Simulation summary

Within PET-OMat-S (machine-learned potential), Co2IrSi6 (P-3m1, #164) is found to have a C44 of 59.88 GPa.

Within PBE, PbSiGe2 (P-4m2) is found to have a C44 of 34.90 GPa, a Poisson's ratio (Voigt–Reuss–Hill average) of 0.255, a polycrystalline longitudinal sound velocity of 3.888 km/s, a transverse sound velocity vt of the polycrystalline aggregate of 2.229 km/s and an elastic-constant Debye temperature TD of 244.8 K.

wurtzite indium phosphide was studied in GFN1-xTB (tight binding), where its C44 equals 20.34 GPa, its Poisson's ratio (Voigt–Reuss–Hill average) equals 0.333, its Vickers hardness (empirical model) equals 3.828 GPa, its polycrystalline longitudinal sound velocity equals 4.731 km/s, its transverse sound velocity vt of the polycrystalline aggregate equals 2.365 km/s and its elastic-constant Debye temperature TD equals 264.2 K. As measured, InP (F-43m) has a microindentation hardness of 540 kgf/mm² and a longitudinal speed of sound of 5.13 km/s. As measured, InP (zincblende, F-43m) has a Poisson's ratio of 0.369 (single crystal, 300 K, stress and transverse strain within {111} plane, from measured elastic constants, ultrasonic wave velocities), a transverse speed of sound of 3.103 km/s (300 K, one of two shear modes) and a Debye temperature of 321 K (300 K).

TaV2RuCN3 (P3m1, #156) was studied in PET-OMAD-S (machine-learned potential), where its C44 equals 186.5 GPa.

Zn3Hg3Se2Te4 (P3m1, #156) was studied in PBEsol (remark: doubtful), where its C44 equals 15.92 GPa, its Poisson's ratio (Voigt–Reuss–Hill average) equals 0.358, its polycrystalline longitudinal sound velocity equals 3.103 km/s, its transverse sound velocity vt of the polycrystalline aggregate equals 1.458 km/s and its elastic-constant Debye temperature TD equals 158.7 K.

MnFe2CoNi8 (P4mm, #99) was studied in PET-OMat-S (machine-learned potential), where its C44 equals 133.0 GPa, its Poisson's ratio (Voigt–Reuss–Hill average) equals 0.270, its polycrystalline longitudinal sound velocity equals 5.839 km/s, its transverse sound velocity vt of the polycrystalline aggregate equals 3.279 km/s and its elastic-constant Debye temperature TD equals 487.1 K.

Sn3N4 (P31c) was studied in PET-MAD-S 1.6 (machine-learned potential), where its C44 equals 44.01 GPa.

Within PBEsol, Ga3PAsSb (P3m1, #156) (in the unit cell of In3PAsSb) (remark: doubtful) is found to have a C44 of 23.36 GPa, a Poisson's ratio (Voigt–Reuss–Hill average) of 0.134, a polycrystalline longitudinal sound velocity of 3.244 km/s, a transverse sound velocity vt of the polycrystalline aggregate of 2.109 km/s and an elastic-constant Debye temperature TD of 223.3 K.

BiAl3O6 (R3) was studied in MACE-MPA-0 (machine-learned potential), where its C44 equals 70.42 GPa, its Poisson's ratio (Voigt–Reuss–Hill average) equals 0.290, its polycrystalline longitudinal sound velocity equals 6.740 km/s, its transverse sound velocity vt of the polycrystalline aggregate equals 3.667 km/s and its elastic-constant Debye temperature TD equals 559.5 K.

Within r2SCAN, fcc platinum is found to have a C44 of 61.20 GPa, a Poisson's ratio (Voigt–Reuss–Hill average) of 0.407, a polycrystalline longitudinal sound velocity of 4.051 km/s, a transverse sound velocity vt of the polycrystalline aggregate of 1.606 km/s and an elastic-constant Debye temperature TD of 218.1 K. Experimentally, it has a C44 of 76.5 GPa (fcc), a Poisson's ratio of 0.38 (fcc), a longitudinal speed of sound of 4.075 km/s (298 K), a transverse speed of sound of 1.67 km/s (polycrystal, 293 K) and a Debye temperature of 225 K.

Within MACE-MPA-0 (machine-learned potential), Re2MoO9 (P4/mmm, #123) is found to have a C44 of 59.33 GPa, a Poisson's ratio (Voigt–Reuss–Hill average) of 0.272, a polycrystalline longitudinal sound velocity of 7.620 km/s, a transverse sound velocity vt of the polycrystalline aggregate of 4.263 km/s and an elastic-constant Debye temperature TD of 588.4 K.

Within SevenNet-0 (machine-learned potential), HfZrTiN3 (P3m1, #156) is found to have a C44 of 146.3 GPa, a Poisson's ratio (Voigt–Reuss–Hill average) of 0.325, a polycrystalline longitudinal sound velocity of 6.813 km/s, a transverse sound velocity vt of the polycrystalline aggregate of 3.466 km/s and an elastic-constant Debye temperature TD of 516.8 K.

Within Stillinger-Weber (force field), CdZnSe2 (P3m1) is found to have a C44 of 24.49 GPa.

VRuSi (F-43m, #216) was studied in LDA, where its C44 equals 38.95 GPa, its Poisson's ratio (Voigt–Reuss–Hill average) equals 0.416, its polycrystalline longitudinal sound velocity equals 6.085 km/s, its transverse sound velocity vt of the polycrystalline aggregate equals 2.306 km/s and its elastic-constant Debye temperature TD equals 316.5 K.

Within PET-OMat-S (machine-learned potential), NbSiC2 (P63mc) is found to have a C44 of 42.11 GPa, a Poisson's ratio (Voigt–Reuss–Hill average) of 0.315, a polycrystalline longitudinal sound velocity of 7.714 km/s, a transverse sound velocity vt of the polycrystalline aggregate of 4.011 km/s and an elastic-constant Debye temperature TD of 576.4 K.

ordered Sn0.25Ge0.375Si0.375 (P3m1, #156) was studied in PBE, where its C44 equals 32.31 GPa.